Computed values

Compound; Space group; Case; Method; Remark; Highest zone-center phonon [cm-1]; experiment
C; Fd-3m; -1.5% biaxial strain in the (001) plane; GFN1-xTB (tight binding); without LO-TO splitting; 1351; unstrained C (diamond, Fd-3m): highest zone-centre phonon = 1332 cm⁻¹ (single crystal, T2g, Raman)
GaAlAsSb; R3m; +2% [0001] uniaxial strain, lateral dimensions fixed; PET-OMat-S (machine-learned potential); without LO-TO splitting; 307; -